Computed values

| crystal | system | theory | remark | result |
|---|---|---|---|---|
| atomic N adsorbed on Mo(110) precovered with 23.2 B per nm² | 1.12 nm² cell | rev-vdW-DF2 | - | net adsorbate charge (Bader partitioning of the electron density) -1.99 e; adsorption-induced work function shift Δφ -0.12 eV; highest harmonic vibrational frequency of the adsorbate 1212 cm^-1 |
| Co2(CO)8/CoSi2(111) adsorption system, bare substrate with Si-Co-Si trilayer termination | adsorbed as the whole molecule, 0.91 per square nanometre | r2SCAN+rVV10 | at best metastable, as a reacted form is lower in r2SCAN+rVV10 | Bader net charge on the adsorbed molecule or its fragments -0.94 e; ΔWF on adsorption -0.50 eV |
| TaI5 adsorbed on α-cristobalite SiO2(101) with 4.9 × 10¹⁴ single silanols per cm² | adsorbed as the whole molecule, 0.61 per square nanometre | r2SCAN+rVV10 | - | Bader net charge on the adsorbed molecule or its fragments 0.07 e; adsorbate-induced shift of the vacuum level -0.03 eV |
| atomic S adsorbate on dimer-reconstructed Si(100)-(2×1) carrying one H per dimer atom | surface concentration 0.85E14 cm-2 | r2SCAN+rVV10 | a bond of the surface opens | Bader net charge on the adsorbed molecule or its fragments -1.36 e; adsorbate-induced shift of the vacuum level 0.18 eV; absolute Hirshfeld spin moment of the adsorbate 0.00 Bohr magnetons |